Computed values

Formula & Space group & Functional & Calculated band gap [eV] & measured \\
\hline
BiMg$_{2}$InO$_{6}$ & R3 & DFT-HSE06 & 2.60 & - \\
Li2HgGeSe2S2 & C2 & DFT-HSE06 & 2.27 & - \\
SrPb$_{2}$SnTe$_{4}$ & R-3m & DFT-HSE06 & 1.21 & - \\
Sr$_{3}$GaN$_{3}$ & P6$_{3}$/m & DFT-HSE06 & 1.43 & - \\
Ag$_{4}$(SO$_{4}$)Te & P2$_{1}$3 & DFT-HSE06 & 1.82 & - \\
Al$_{2}$O$_{3}$ (alumina) & Cmc2$_{1}$ & DFT-r2SCAN & 4.97 & Al2O3 (α, R-3c): band gap 8.7 eV (single crystal) \\
Na$_{3}$BiO$_{3}$ & I-43m & DFT-HSE06 & 4.13 & - \\
RbScO$_{2}$ & R-3m & G0W0 with spin-orbit coupling & 5.77 & - \\
PbMgO$_{3}$ & R3c & DFT-HSE06 & 2.07 & - \\
Ag2PS3 & P212121 & DFT-HSE06 & 2.66 & - \\
Pt$_{2}$Te$_{3}$ & R-3m & optB86b-vdW & 0.00 & - \\
LaAgZnAs2 & P3m1 & DFT-r2SCAN & 0.56 & - \\
NaInO & Cmcm & DFT-r2SCAN & 0.00 & - \\
Y3NiAlS7 & P63 & DFT-HSE06 & 2.87 & - \\
Ge$_{3}$Te$_{2}$Se & P-3m1 & DFT-HSE06 & 0.42 & - \\
ZrSiO4 & I41/amd & evGW0 & 7.65 & band gap 6.5 eV (body-centred tetragonal, approximate) \\